Simulation summary

formula & symmetry & system & theory & remark & result & experimental value \\
\hline
Si_3≡Si• defect near the interface of the Al-doped HfO$_2$/SiO$_2$/Si(001) stack & - & interface 4 (lower Si(001) face in contact with SiO$_2$), 0.7 Å into the Si & HISS & one site in one model; the same calculation in HSE06 failed its lab check & energy of the +1/0 charge transition level above the valence-band maximum of silicon 0.19 eV; energy of the 0/-1 charge transition level above the valence-band maximum of silicon 1.31 eV & - \\
third transition state in the aqueous cleavage of the Si-Cl bond of SiCl3-Cl by water & - & 3 further explicit waters, in pure water, associative path; at this point: Si-Cl breaks & ωB97M-V/SMD//B3LYP-D4 & - & Wiberg bond order between the central Si and the leaving Cl 0.41; partial charge on the central Si from IAO population analysis 1.31 e; net atomic charge of the leaving Cl from IAO population analysis -0.59 e & - \\
alpha′-Ag$_3$In & - & - & r²SCAN + Boltzmann transport with electron-phonon scattering & this method missed its lab check on Hall coefficients for a constant mean free path & ordinary Hall effect (OHE) coefficient at 295 K (weak field, negative for electrons) -0.250 ×10⁻¹⁰ m³/C; Hall mobility limited by electron-phonon scattering at T = 295 K 4.4 cm²/Vs & - \\
polar orthorhombic (Pca21) Hf0.5Zr0.5O2 with Sr on 6.25% of the cation sites and compensating vacancies on 3.12% of the O sites & - & stress-free, one quasi-random Hf15Zr15Sr2O62 cell & r²SCAN+rVV10 & - & theoretical density 7.952 g/cm^3; effective polar-mode frequency 297 cm-1 & - \\
bare Mo(110) & - & reaction MoO2Cl2 → MoOCl2* + O* (dissociative adsorption), 1.12 nm² cell & rev-vdW-DF2//r²SCAN+rVV10 & r2SCAN+rVV10 missed its lab check on barriers; a lower path may exist; other bonds change too & activation barrier relative to the start of the reaction pathway 0.02 eV; relative energy of the transition state (zero = separated reactants) -4.42 eV; E$_a$,rev 0.54 eV & - \\
bixbyite In$_2$O$_3$ & Ia$\bar{3}$ & oxygen interstitial (O$_{i}$), charge -1, spin 1/2, about C1 symmetry, nucleus: In with 6 O at 2.14 to 2.23 Å, 3.64 Å from the atom with the most spin & DD-PBE0 on HSE06 geometries & this charge is never the stable one; the isotropic part lacks core polarization & ¹¹⁵In isotropic hyperfine constant -54.1 MHz; axial component of the ¹¹⁵In hyperfine tensor, (A∥ − a$_{iso}$)/2 1.04 MHz & - \\
beta-Si3N4 & P63/m & S on N's site, charge -2, spin 1/2, on the N site with 3 Si at a mean 1.74 Å, about C1 symmetry, nucleus: Si with 3 N at 1.80 to 1.87 Å, 1 S at 2.22 Å and 1 Si at 2.44 Å, 2.87 Å from the atom with the most spin & PBEsol on HSE06 geometries & this charge is never the stable one; the isotropic part lacks core polarization & isotropic part of the ²⁹Si hyperfine tensor -80.2 MHz; anisotropic ²⁹Si hyperfine constant b (A∥ = a + 2b) -9.41 MHz & - \\
delta-Ga & R-3m & r2SCAN structure & r²SCAN + spin-orbit coupling & - & G/A (ballistic) across (0001) 0.721 ×10¹⁵ S/m²; G/A (ballistic) across (10$\bar{1}$0) 0.668 ×10¹⁵ S/m²; G/A (ballistic) across (11$\bar{2}$0) 0.663 ×10¹⁵ S/m²; G/A (ballistic) across (10$\bar{1}$1) 0.661 ×10¹⁵ S/m² & - \\
gas-phase reaction ZnMe(vinyl) → ZnHMe + C2H2 & - & - & r²SCAN-D4//PBE0-D3(BJ) & not checked against measurements & heat of reaction at 298 K (ΔH, negative if exothermic) 171.8 kJ/mol & - \\
gaseous ZnH(OiPr) & - & name: hydrido(isopropoxo)zinc & ωB97M-V//ωB97X-D3(BJ) & not checked against measurements & IE_v 9.43 eV; adiabatic IP 9.00 eV & - \\
gas-phase dissociative ionization e⁻ + MoMeF4 → MoF4 + CH3⁺ + 2 e⁻ & - & - & ωB97M-V//ωB97X-D3(BJ) & not checked against measurements & thermochemical threshold E$_{th}$(0 K) 11.56 eV & - \\
Ru at the Rh(111)/α-quartz SiO$_2$(0001) coincidence interface with O-terminated SiO$_2$ & - & A = 0.81 nm² per solute, coincidence lattice of 13:4 surface meshes, azimuthal rotation 13.9°, SiO$_2$ strained by -1.5% and -1.5% & r²SCAN & not checked against measurements; an idealized interface, with no sites tried inside the SiO2 & segregation energy at the preferred site with respect to the substitutional position in bulk Rh (negative = exothermic) -0.24 eV & - \\
tetragonal MoSi$_2$(112) slab with one atom of its terminating Si plane replaced by Al & - & - & r²SCAN+rVV10 on rescaled rev-vdW-DF2 geometries & the same calculation in rev-vdW-DF2 missed its lab check on pure metals & Al_Si defect formation energy with chemical potentials from solid Al and solid Si -0.31 eV; solute segregation energy (zero at the corresponding site 4.4 Å deep, negative where this site is more stable) -0.42 eV & - \\
gas-phase reaction Y(NEt2)3 + NH3 → Y(NH2)(NEt2)2 + HNEt2 & - & - & ωB97M-V//PBE0-D3(BJ) & not checked against measurements & heat of reaction at 298 K (ΔH, negative if exothermic) 9.5 kJ/mol; ΔG$_{rxn}$ at 298 K and 1 bar -11 kJ/mol; ΔG$_{rxn}$ at 500 K and 1 bar -26 kJ/mol; ΔG$_{rxn}$ at 700 K and 1 bar -41 kJ/mol & - \\
silicon (100)-(2×1) with a single chlorine on each dimer atom & - & etch step (*Ge)2SiCl2 + HCl(g) → (*Ge)SiCl3 + *GeH (HCl breaking the Si-Ge back bond; once the site has reacted with 1 Cl2; Ge in place of two of the site's Si neighbours), lateral cell area of 1.18 nm² & HSE06-D3(BJ)//r²SCAN+rVV10 with a CCSD(T) cluster correction & not checked against measurements; includes the strain of a crowded layer & reactant adsorption energy before reaction (negative means binding) -0.16 eV; energy of reaction, separated reactants to product 0.01 eV & - \\
initially bare AlN(10-10), after replacing 4.3 N per nm² by 3 Cl each & - & 0.93 nm² cell & r²SCAN+rVV10 & a rebuilt layer, which a real surface needn't reach & number of cleaved back bonds in the supercell 2 & - \\
low-density amorphous structure of InGaZnO$_4$ at 4.75 grams per cubic centimetre & - & H atom (neighbours Zn at 1.77 Å (which has 3 O), In at 1.88 Å (4 O); nearest O at 2.80 and 2.83 Å) at an O vacancy holding one H (charge 0; as H on metal; the missing O was bonded to 1 In, 1 Ga and 1 Zn; nearest metals In at 1.7 Å, Zn at 2.2 Å, Zn at 3.2 Å, In at 3.4 Å and Ga at 3.4 Å) & HSE06 on r²SCAN geometries & a learned potential made the glass; this form is never the stable one in HSE06 & s-orbital spin population in the atom's PAW sphere 0.005 electrons & - \\
uncoated Cu$_2$O(111) substrate & - & ordered monolayer of the alcohol C18H38O (R-OH → RO* + H*, R = octadecyl, H* on a surface anion), 3.23 molecules per square nanometre, with 1 in the computational cell & rev-vdW-DF2 & this kind of calculation missed its lab check; such changes were mostly too negative; a non-stoichiometric surface may be more stable; protons moved, so the layer isn't quite the equation's product; includes a rearrangement of the surface & work function change upon coating (vacuum level shift, no band bending) -1.91 eV & - \\
NO$_2$ on the bare copper (111) surface & - & coverage 1.14 × 10¹⁴ cm⁻², molecular state & r²SCAN+rVV10 & this method missed its lab check & E$_{ad}$ (negative values indicate attraction to the surface) -1.79 eV & - \\
gadolinium-doped Al$_{0.83}$Sc$_{0.17}$N, hexagonal BN-like polymorph with planarity enforced, 12.5% cation-site doping & - & fully relaxed Al$_{34}$Sc$_8$Gd$_6$N$_{48}$ supercell, one special quasi-random structure & HSE06 on r²SCAN+rVV10 geometries & not checked against measurements; 4f levels left out & ΔE$_v$ relative to wurtzite (anion alignment) 1.12 eV; CBM offset from the wurtzite phase with alignment at the anions -0.50 eV & - \\
PtSi & Pnma & (001) facet, outer planes as cut: Si/Si/Pt/Pt at depths of 0.0/1.0/1.7/2.3 Å, axes: 5.7 × 3.6 × 6.0 Å & rev-vdW-DF2 & not checked against measurements & electron work function 5.00 eV & PtSi (Pnma): work function = 5.4 eV (300 K) \\
P21/c-phase Hf$_{0.5}$Zr$_{0.5}$O$_2$ with 12.5% of cation sites La, 6.25% of cation sites Ge and 3.12% of O sites vacant to compensate charge & - & fully relaxed Hf$_{13}$Zr$_{13}$La$_4$Ge$_2$O$_{62}$ supercell, one special quasi-random structure & r²SCAN & - & ⟨ε^S⟩, static relative permittivity 20.7; lowest principal clamped static permittivity ε^S 17.7; intermediate principal value of the clamped static dielectric tensor 21.8; largest principal static ε$_r$ at constant strain 22.6 & - \\
(111) face of rhodium with one magnesium atom incorporated substitutionally in its first atomic layer & - & - & BEEF-vdW on rescaled rev-vdW-DF2 geometries & the same calculation in rev-vdW-DF2 missed its lab check on pure metals & Mg_Rh defect formation energy with chemical potentials from solid Mg and solid Rh -1.33 eV; solute segregation energy (zero at the corresponding site 4.3 Å deep, negative where this site is more stable) -0.68 eV & - \\
isolated Mn⁰–Ba⁰ atom pair & - & lowest electronic state found, relative to the separated-atom limit & scalar-relativistic Hartree-Fock & not checked against measurements & interaction energy ΔE$_{int}$ at 1.3 Å 51.00 eV; interaction energy ΔE$_{int}$ at 1.4 Å 35.82 eV; interaction energy ΔE$_{int}$ at 1.5 Å 25.84 eV; interaction energy ΔE$_{int}$ at 1.6 Å 19.19 eV; interaction energy ΔE$_{int}$ at 1.8 Å 11.21 eV; interaction energy ΔE$_{int}$ at 2 Å 6.784 eV & - \\
wurtzite-type AlN containing O at 12.5% of anion sites and charge-balancing cation vacancies at 4.17% of cation sites & - & Al$_{46}$N$_{42}$O$_6$ periodic cell, no epitaxial constraint, relaxed lattice & GGA-PBEsol & not checked against measurements & a lattice parameter 3.114 Å; lattice constant c 4.963 Å & - \\
otherwise H-covered Si(001) with a (2×1) reconstruction & - & reaction SiCl4(g) → SiCl3* + Cl* (dissociative adsorption; SiCl3 goes to the Ge atom and Cl to the Si atom) at neighbouring atoms of two dimers in one row (bare Si and bare Ge), 2.36 nm² slab cell & transition-state theory on RPBE//r²SCAN+rVV10 & r2SCAN+rVV10 missed its lab check on barriers & log10(rate/s⁻¹) per free site from the gas at 1 Torr, 400 °C -3.7; log10(rate/s⁻¹) per free site from the gas at 1 Torr, 600 °C -2.4; log10(rate/s⁻¹) per free site from the gas at 1 Torr, 800 °C -1.5; log10(rate/s⁻¹) per free site from the gas at 1 Torr, 1000 °C -0.9 & - \\
OH-terminated amorphous SiO$_2$ (4.1 OH nm⁻²) & - & reaction [C8H10O2Si]H* + RuO4 → [C8H10O2Si]ORuO2(OH)* at a full inhibitor layer of trimethoxy(phenyl)silane (bound by SiPh(OMe)3 + H* → SiC8H11O2* + CH4O; 2.1 per nm²), 1.45 nm² supercell, gas pressure 10 Pa & transition-state theory on r²SCAN+rVV10 & not checked against measurements; one patch of a glass that a learned potential made; the slab has a lower form; with estimated vibrations & base-10 logarithm of the per-site net rate in s⁻¹ at 150 °C, assuming no competing reactions -2.5; base-10 logarithm of the per-site net rate in s⁻¹ at 250 °C, assuming no competing reactions -2.1; base-10 logarithm of the per-site net rate in s⁻¹ at 350 °C, assuming no competing reactions -1.8 & - \\
fluorinated ($\bar{1}$11) facet of m-ZrO$_2$ carrying 18.0 F per square nanometre & - & reaction ZrH* + F* + H2(g) → ZrH2* + HF(g) at a top Zr atom (originally bonded to already come out onto the surface, 6.4 Å from its site, and has 6 F), rebuilt surface geometry, in-plane cell area 1.33 nm² & r²SCAN+rVV10 & not checked against measurements; includes a rearrangement of the surface; the surface has many rebuilt forms, and lower ones may exist; the surface is metastable, as it has a lower form & energy change on ligand uptake 1.93 eV & - \\
reaction TiCp2* → Ti(cyclo[CCHCHCHCH])(Cp)* + H* on N/Ti-terminated TiN(100) & - & - & optB88-vdW//rev-vdW-DF2 & this method puts whole depositions too far uphill & reaction energy E$_{rxn}$, non-interacting separate adsorbates 0.23 eV & - \\
ZrC & Fm$\bar{3}$m & dissolved Ru, Δμ$_i$ ≤ 0 and vacancy E$_f$ ≥ 0 as the only bounds on the rich limits, no limits from other compounds & RPBE on r²SCAN geometries & not checked against measurements & activation energy for interstitial diffusion at equilibrium under Zr-rich conditions, referenced to the most stable site 4.96 eV; activation energy for interstitial diffusion at equilibrium under C-rich conditions, referenced to the most stable site 5.83 eV & - \\
gaseous CF3CFCFO & - & - & ωB97M-V//ωB97X-D3(BJ) & not checked against measurements & adiabatic electron affinity E$_{ea}$ 3.03 eV & - \\
R-type 2L-MoS$_2$ in a sliding-induced stacking transition from AbA BcB to AbA CaC & - & biaxially strained by +1%, stacking written from the bottom layer up, anion sites capitalized & DFT-LDA & not checked against measurements & C11 component of the monolayer's 2D stiffness tensor 136.3 N/m; C12 component of the monolayer's 2D stiffness tensor 31.8 N/m & - \\